Computed values

At the DD-r2SCAN level, vanadium replacing Al in α-Al₂O₃ [R3̄c, no. 167] (ground-state configuration in each charge state) (remark: the supercell may bias an open shell's anisotropy; not checked against measurements) shows a lowest principal elastic dipole moment at charge 0 (positive sign: defect expands the lattice) of 7.1 eV, a median of the three elastic dipole tensor eigenvalues for the defect with charge 0 (positive when the crystal tends to expand) of 8.3 eV and a largest principal value of the elastic dipole tensor in charge state 0 (positive for lattice expansion) of 8.3 eV.

At the r²SCAN level, Sc replacing Al complexed with Ge replacing Al in AlN (ground-state configuration in each charge state) (remark: not checked against measurements) shows a lowest principal value of the defect elastic dipole, q = -1, Fermi energy at the valence-band maximum (expansion positive) of 11.1 eV, a middle principal elastic dipole moment at charge -1, Fermi level at VBM (sign convention: positive expands the crystal) of 22.6 eV and a largest principal elastic dipole component, q = -1, Fermi level referenced to and set at the VBM (positive sign for lattice dilation) of 25.0 eV.

According to HSE06, Y replacing Zr complexed with Nb replacing Zr in baddeleyite (ZrO₂) (ground-state configuration in each charge state) (remark: not checked against measurements) has a lowest principal elastic dipole moment at charge 0 (positive sign: defect expands the lattice) of 0.6 eV, a median of the three elastic dipole tensor eigenvalues for the defect with charge 0 (positive when the crystal tends to expand) of 3.1 eV and a largest principal value of the elastic dipole tensor in charge state 0 (positive for lattice expansion) of 5.4 eV.

According to DD-r2SCAN, S on C's site next to a vacancy of C in C [Fd-3m] (in its lowest form at each charge) has a lowest principal value of the defect elastic dipole, q = -2, Fermi energy at the valence-band maximum (expansion positive) of -4.2 eV, a middle principal elastic dipole moment at charge -2, Fermi level at VBM (sign convention: positive expands the crystal) of 21.9 eV and a largest principal elastic dipole component, q = -2, Fermi level referenced to and set at the VBM (positive sign for lattice dilation) of 21.9 eV.

At the DD-r2SCAN level, a Ga vacancy complexed with S replacing N in GaN (ground-state configuration in each charge state) (remark: not checked against measurements) shows a lowest principal elastic dipole moment at charge 0 (positive sign: defect expands the lattice) of 8.1 eV, a median of the three elastic dipole tensor eigenvalues for the defect with charge 0 (positive when the crystal tends to expand) of 13.0 eV and a largest principal value of the elastic dipole tensor in charge state 0 (positive for lattice expansion) of 15.1 eV.

According to HSE06, Y replacing Ge complexed with Al replacing Ge in alpha-quartz GeO₂ [P3₁21, no. 152] (ground-state configuration in each charge state) (remark: the pair may not be bound; not checked against measurements) has a lowest principal value of the defect elastic dipole, q = -2, Fermi energy at the valence-band maximum (expansion positive) of 2.9 eV, a middle principal elastic dipole moment at charge -2, Fermi level at VBM (sign convention: positive expands the crystal) of 4.0 eV and a largest principal elastic dipole component, q = -2, Fermi level referenced to and set at the VBM (positive sign for lattice dilation) of 9.1 eV.

At the DD-r2SCAN level, F on O's site next to Si on Y's site in cubic Y2O3 [Ia-3] (in its lowest form at each charge) (remark: the supercell may bias an open shell's anisotropy; not checked against measurements) shows a lowest principal value of the defect elastic dipole, q = -1, Fermi energy at the valence-band maximum (expansion positive) of -0.8 eV, a middle principal elastic dipole moment at charge -1, Fermi level at VBM (sign convention: positive expands the crystal) of 6.4 eV and a largest principal elastic dipole component, q = -1, Fermi level referenced to and set at the VBM (positive sign for lattice dilation) of 11.1 eV.

According to HSE06, Ir replacing Ga in GaP (ground-state configuration in each charge state) (remark: not checked against measurements) has a lowest principal value of the defect elastic dipole, q = +1, Fermi energy at the valence-band maximum (expansion positive) of -3.8 eV, a middle principal elastic dipole moment at charge +1, Fermi level at VBM (sign convention: positive expands the crystal) of -3.6 eV and a largest principal elastic dipole component, q = +1, Fermi level referenced to and set at the VBM (positive sign for lattice dilation) of 2.6 eV.

According to DD-r2SCAN, the Cl interstitial complexed with a substitutional S dopant in Si (ground-state configuration in each charge state) has a lowest principal value of the defect elastic dipole, q = +1, Fermi energy at the valence-band maximum (expansion positive) of 0.4 eV, a middle principal elastic dipole moment at charge +1, Fermi level at VBM (sign convention: positive expands the crystal) of 0.4 eV and a largest principal elastic dipole component, q = +1, Fermi level referenced to and set at the VBM (positive sign for lattice dilation) of 32.8 eV.

At the HSE06 level, an O vacancy complexed with Ga replacing Mg in MgO (ground-state configuration in each charge state) (remark: not checked against measurements) shows a lowest principal value of the defect elastic dipole, q = +1, Fermi energy at the valence-band maximum (expansion positive) of -1.1 eV, a middle principal elastic dipole moment at charge +1, Fermi level at VBM (sign convention: positive expands the crystal) of 2.4 eV and a largest principal elastic dipole component, q = +1, Fermi level referenced to and set at the VBM (positive sign for lattice dilation) of 2.4 eV.

According to DD-r2SCAN, the H interstitial complexed with In replacing Hf in monoclinic HfO₂ [P2₁/c, no. 14] (ground-state configuration in each charge state) (remark: the pair may not be bound; not checked against measurements) has a lowest principal value of the defect elastic dipole, q = -2, Fermi energy at the valence-band maximum (expansion positive) of 2.4 eV, a middle principal elastic dipole moment at charge -2, Fermi level at VBM (sign convention: positive expands the crystal) of 8.4 eV and a largest principal elastic dipole component, q = -2, Fermi level referenced to and set at the VBM (positive sign for lattice dilation) of 18.7 eV.

At the HSE06 level, Te replacing As complexed with a Ga antisite on the As site in GaAs (ground-state configuration in each charge state) shows a lowest principal elastic dipole moment at charge 0 (positive sign: defect expands the lattice) of 4.1 eV, a median of the three elastic dipole tensor eigenvalues for the defect with charge 0 (positive when the crystal tends to expand) of 9.7 eV and a largest principal value of the elastic dipole tensor in charge state 0 (positive for lattice expansion) of 10.1 eV.

At the HSE06 level, an In vacancy complexed with Zr replacing In in bixbyite In₂O₃ (ground-state configuration in each charge state) (remark: not checked against measurements) shows a lowest principal value of the defect elastic dipole, q = -2, Fermi energy at the valence-band maximum (expansion positive) of 3.9 eV, a middle principal elastic dipole moment at charge -2, Fermi level at VBM (sign convention: positive expands the crystal) of 5.0 eV and a largest principal elastic dipole component, q = -2, Fermi level referenced to and set at the VBM (positive sign for lattice dilation) of 9.4 eV.

According to DD-r2SCAN, a N vacancy complexed with Al replacing Si in Si₂N₂O [Cmc2₁, no. 36] (ground-state configuration in each charge state) (remark: the pair may not be bound; not checked against measurements) has a lowest principal value of the defect elastic dipole, q = -2, Fermi energy at the valence-band maximum (expansion positive) of -1.7 eV, a middle principal elastic dipole moment at charge -2, Fermi level at VBM (sign convention: positive expands the crystal) of 11.0 eV and a largest principal elastic dipole component, q = -2, Fermi level referenced to and set at the VBM (positive sign for lattice dilation) of 20.4 eV.

According to DD-r2SCAN, Y replacing Hf complexed with Sr replacing Hf in HfZrO₄ [Pc, no. 7] (atomically ordered alloy, global-minimum geometry for each charge state q) (remark: the pair may not be bound; not checked against measurements) has a lowest principal value of the defect elastic dipole, q = -3, Fermi energy at the valence-band maximum (expansion positive) of 23.4 eV, a middle principal elastic dipole moment at charge -3, Fermi level at VBM (sign convention: positive expands the crystal) of 38.8 eV and a largest principal elastic dipole component, q = -3, Fermi level referenced to and set at the VBM (positive sign for lattice dilation) of 41.1 eV.

According to r²SCAN, Bi on Ge's site next to C on Ge's site in diamond-cubic Ge [Fd-3m] (in its lowest form at each charge) has a lowest principal elastic dipole moment at charge 0 (positive sign: defect expands the lattice) of -5.8 eV, a median of the three elastic dipole tensor eigenvalues for the defect with charge 0 (positive when the crystal tends to expand) of -5.8 eV and a largest principal value of the elastic dipole tensor in charge state 0 (positive for lattice expansion) of 4.1 eV.

At the DD-r2SCAN level, a native O interstitial complexed with S replacing O in monoclinic Ga₂O₃ (ground-state configuration in each charge state) (remark: the pair may not be bound; not checked against measurements) shows a lowest principal value of the defect elastic dipole, q = -2, Fermi energy at the valence-band maximum (expansion positive) of 33.7 eV, a middle principal elastic dipole moment at charge -2, Fermi level at VBM (sign convention: positive expands the crystal) of 39.9 eV and a largest principal elastic dipole component, q = -2, Fermi level referenced to and set at the VBM (positive sign for lattice dilation) of 41.3 eV.

At the HSE06 level, Zr replacing Si complexed with B replacing Si in quartz (SiO₂) [P3₂21, no. 154] (ground-state configuration in each charge state) (remark: not checked against measurements) shows a lowest principal value of the defect elastic dipole, q = -1, Fermi energy at the valence-band maximum (expansion positive) of -3.4 eV, a middle principal elastic dipole moment at charge -1, Fermi level at VBM (sign convention: positive expands the crystal) of 0.7 eV and a largest principal elastic dipole component, q = -1, Fermi level referenced to and set at the VBM (positive sign for lattice dilation) of 7.9 eV.